Computed values

Crystal	System	Method	Remark	Result
CsCl-type MgRh	-	LAK	not checked against measurements	ρλ at constant λ 7.73 ×10⁻¹⁶ Ω m²
silicon-doped HfO₂ in the non-polar orthorhombic Pbcn structure, with Si on 3.12% of cation sites and uncompensated V_O on 1.56% of O sites	cell and ions relaxed to zero stress, single Hf₃₁SiO₆₃ SQS cell	r²SCAN	not checked against measurements	smallest pseudocubic lattice constant 4.895 angstrom; intermediate edge length of the pseudocubic cell 5.192 angstrom; longest cell edge in the pseudocubic setting 5.740 angstrom